| formula | space group | case | theory | magnetic moment of the palladium atom in the minimum-energy configuration [μ_B] | relaxation volume in the lowest-energy state [Å3] | nearest palladium-aluminum separation in the lowest-energy state [angstrom] | nearest palladium-tantalum separation in the lowest-energy state [angstrom] |
|---|---|---|---|---|---|---|---|
| AlTa₂C | P6₃/mmc, #194 | migration of the palladium interstitial | r2SCAN | 0 | 13.4 | 2.26 | 2.85 |